Ge9Sn (No. 160) by GFN1-xTB (tight binding) -> volume 25.1 Å³/atom